Calculated properties

compound & symmetry & case & method & remark & result & observed \\
\hline
CoNiGeSi & P21 & under uniaxial strain of +3% in the [010] direction & DFT-PBEsol & - & electronic density of states near the Fermi level (within about 0.2 eV) 0.467 states/eV per atom; strain energy per atom 5.702 meV per atom; tension-positive uniaxial stress 4.919 GPa & - \\
inverse perovskite La3InN & - & -2% isotropic strain within the (001) plane & DFT-r2SCAN & - & electronic density of states near the Fermi level (within about 0.2 eV) 0.440 states/eV per atom; strain energy per atom 10.87 meV per atom; mean in-plane stress (negative in compression) -3.281 GPa & - \\
FeCo3 & Pmm2 & -3% biaxial strain in the (010) plane & DFT-PBE & - & electronic density of states near the Fermi level (within about 0.2 eV) 1.093 states/eV per atom; mean carrier speed at the Fermi energy 2.322 10⁵ m/s; spin polarization P close to the Fermi level -67.27 %; largest atomic spin magnetic moment 2.453 μB; strain energy per atom 30.05 meV per atom; mean in-plane stress (negative in compression) -15.57 GPa & - \\
TaVCN & Pmm2 & P = 4 GPa & DFT-PBE & - & electronic density of states near the Fermi level (within about 0.2 eV) 0.714 states/eV per atom; mean carrier speed at the Fermi energy 2.708 10⁵ m/s & - \\
LaAuSi & I41md & at the lattice parameters of LaNiSi & DFT-PBEsol & - & electronic density of states near the Fermi level (within about 0.2 eV) 0.693 states/eV per atom & - \\
Zr2AsN2 & I4/mmm & P = 2 GPa & PBEsol+SOC & - & electronic density of states near the Fermi level (within about 0.2 eV) 0.257 states/eV per atom & - \\
AuAgCd2 & Fm-3m & at the lattice parameters of AuAgZn2 & PBE+D3(BJ) & - & electronic density of states near the Fermi level (within about 0.2 eV) 0.216 states/eV per atom; mean carrier speed at the Fermi energy 15.53 10⁵ m/s & - \\
TaMoN2Cl2 & P-6m2 & - & PBE+D3(BJ) & - & electronic density of states near the Fermi level (within about 0.2 eV) 0.701 states/eV per atom & - \\
Ga2NAs & P3m1 & - & LAK & - & electronic density of states near the Fermi level (within about 0.2 eV) 0.108 states/eV per atom & - \\
BaCaNb2O6 & Amm2 & on the lattice of BaCaTi2O6 & DFT-PBE & doubtful & electronic density of states near the Fermi level (within about 0.2 eV) 0.227 states/eV per atom & - \\
rutile WO2 & P42/mnm & - & DFT-PBE & - & electronic density of states near the Fermi level (within about 0.2 eV) 0.260 states/eV per atom; GH 151.8 GPa; aggregate Young's modulus Y (VRH) 387.7 GPa; elastic constant C11 428.3 GPa; elastic constant C12 322.2 GPa; elastic constant C13 152.2 GPa & - \\
SnSi3C2Ge2 & P3m1 & - & DFT-PBEsol & - & electronic density of states near the Fermi level (within about 0.2 eV) 0.188 states/eV per atom & - \\
Ni2InSb & P21 & at 9 GPa & DFT-r2SCAN & - & electronic density of states near the Fermi level (within about 0.2 eV) 0.388 states/eV per atom & - \\
Si2CGe & Pmn21 & -2.25% biaxial (001) strain at constant perpendicular cell length & DFT-PBE & - & electronic density of states near the Fermi level (within about 0.2 eV) 0.129 states/eV per atom; mean in-plane stress (negative in compression) -6.532 GPa & - \\
ErSb & Fm-3m & at the lattice parameters of ErAs & DFT-PBEsol & doubtful: the run may have ended in a false, metastable or unconverged electronic or spin state & electronic density of states near the Fermi level (within about 0.2 eV) 8.361 states/eV per atom; mean carrier speed at the Fermi energy 0.397 10⁵ m/s; spin polarization P close to the Fermi level -95.20 %; largest atomic spin magnetic moment 2.561 μB & unstrained ErSb (rock salt): ordered moment = 7 μB (for Er) \\
ZrTaGe2 & Pmm2 & ε = -2.4% along [010], all other strain components zero & DFT-r2SCAN & - & electronic density of states near the Fermi level (within about 0.2 eV) 0.439 states/eV per atom & - \\
ordered TiSi0.5Ge0.5 & C2/m & strained +5.4% in shear between [001] and [010] & AM05 & - & electronic density of states near the Fermi level (within about 0.2 eV) 0.555 states/eV per atom; strain energy per atom 6.892 meV per atom; shear stress σs 2.980 GPa & - \\
RhCu & Pm-3m & - & DFT-PBE & - & electronic density of states near the Fermi level (within about 0.2 eV) 1.272 states/eV per atom; mean carrier speed at the Fermi energy 3.297 10⁵ m/s; spin polarization P close to the Fermi level -23.22 %; largest atomic spin magnetic moment 0.695 μB & - \\
TaTiSi2 & P21/m & - & DFT (LDA) & - & electronic density of states near the Fermi level (within about 0.2 eV) 0.539 states/eV per atom & - \\
Ca2Hg3Ge & R-3m & - & WC & doubtful: the k-mesh, or the interpolation on it, may be too coarse & electronic density of states near the Fermi level (within about 0.2 eV) 0.472 states/eV per atom & - \\
Sn5Si3 & P3m1 & -0.75% biaxial strain in the (0001) plane & LAK & - & electronic density of states near the Fermi level (within about 0.2 eV) 0.123 states/eV per atom & - \\
Sr2ZrNbO6 & P4/mmm & at the lattice parameters of Sr2TiNbO6 & DFT-r2SCAN & - & electronic density of states near the Fermi level (within about 0.2 eV) 0.196 states/eV per atom & - \\
Ti5C2N3 & R-3m & at the lattice parameters of Hf5C2N3 & DFT-PBE & - & electronic density of states near the Fermi level (within about 0.2 eV) 0.447 states/eV per atom & - \\
MoP & P-6m2 & under uniaxial strain of -0.8% in the [0001] direction & revPBE & - & electronic density of states near the Fermi level (within about 0.2 eV) 0.391 states/eV per atom; mean carrier speed at the Fermi energy 6.196 10⁵ m/s & - \\
WReSe3Te & P3m1 & - & rev-vdW-DF2 & - & electronic density of states near the Fermi level (within about 0.2 eV) 0.453 states/eV per atom; GH 28.42 GPa; aggregate Young's modulus Y (VRH) 70.21 GPa; elastic constant C11 140.9 GPa; elastic constant C12 22.85 GPa; elastic constant C13 18.21 GPa & - \\
NiAs-type CrTe & P63/mmc & - & DFT (LDA) & - & electronic density of states near the Fermi level (within about 0.2 eV) 0.737 states/eV per atom; mean carrier speed at the Fermi energy 3.751 10⁵ m/s; spin polarization P close to the Fermi level 37.77 %; largest atomic spin magnetic moment 3.377 μB & ordered moment = 2.45 μB (NiAs type, for Cr) \\
TiNbSi2 & Pmmm & - & WC & - & electronic density of states near the Fermi level (within about 0.2 eV) 0.572 states/eV per atom; mean carrier speed at the Fermi energy 4.868 10⁵ m/s & - \\
NbPCl & P-6m2 & - & PBE+D3(BJ) & - & electronic density of states near the Fermi level (within about 0.2 eV) 0.487 states/eV per atom & - \\
SnHgSeTe & Pmm2 & under uniaxial strain of +4.5% in the [010] direction & DFT-r2SCAN & - & electronic density of states near the Fermi level (within about 0.2 eV) 0.204 states/eV per atom; mean carrier speed at the Fermi energy 6.901 10⁵ m/s; tension-positive uniaxial stress 3.078 GPa & - \\
Mo2ReS3Se3 & - & isolated sheet & LDA+SOC & doubtful: the average over energy may be far from the value at the Fermi level itself, and can even change the other way & electronic density of states near the Fermi level (within about 0.2 eV) 0.542 states/eV per atom & - \\
NbW & Cmmm & - & DFT-PBEsol & - & electronic density of states near the Fermi level (within about 0.2 eV) 0.611 states/eV per atom; mean carrier speed at the Fermi energy 7.645 10⁵ m/s & - \\
ordered W0.5Mo0.5C & P63/mmc & -1.5% isotropic strain within the (0001) plane & DFT (LDA) & - & electronic density of states near the Fermi level (within about 0.2 eV) 0.271 states/eV per atom & - \\